r2SCAN+U gives silver copper manganese chloride (AgCuMnCl6) [P-31c, no. 163] an energy of formation of -0.93 eV per atom. DFT (r2SCAN) gives intermetallic BaAu5Ga2 [Pnma, no. 62] an energy of formation of -0.51 eV per atom. DFT (r2SCAN) gives Hf5Sn2 [Cmcm] an energy of formation of -0.29 eV per atom. DFT (r2SCAN) predicts that manganese hafnium sulfide (MnHf4S8) [R-3m, no. 166] has an energy of formation of -1.67 eV per atom. r2SCAN+U gives lanthanum gadolinium chromium oxide (LaGd3Cr4O12) [Pm, no. 6] an energy of formation of -3.17 eV per atom. DFT (r2SCAN) predicts that intermetallic Ca2In [Pnma, no. 62] has an energy of formation of -0.47 eV per atom. DFT (r2SCAN) gives intermetallic CrPdAl2 [P4/mmm, no. 123] an energy of formation of -0.52 eV per atom. DFT (r2SCAN) gives rhodium gallium germanide (RhGaGe) [F-43m, no. 216] an energy of formation of -0.37 eV per atom. DFT (r2SCAN) gives SrIr2SiAs [I4mm, no. 107] an energy of formation of -0.82 eV per atom. DFT (r2SCAN) predicts that Ta3Nb4Co6 [R-3m] has an energy of formation of -0.12 eV per atom. DFT (r2SCAN) predicts that intermetallic NbW [P4/nmm, no. 129] has an energy of formation of -0.05 eV per atom. r2SCAN+rVV10 predicts that Cs3Mg2CdCl9 [P-3m1] has an energy of formation of -2.18 eV per atom.